DFT results

Calculations on interstitial C near the interface of nitrided SiO2 on 4H-SiC(11-20) (0.9 Å into the 4H-SiC from interface 2, bonded to 1 C + 2 Si at charge +2, bonded to 4 Si at charge -2) with DFT (r2SCAN) (remark: one site in one model; the defect moves or rebonds away from this site; not converged with the cell's size; the same calculation in HSE06 missed its lab check) yield a transition level above valence band of 4H-SiC (0/-2) of 1.78 eV.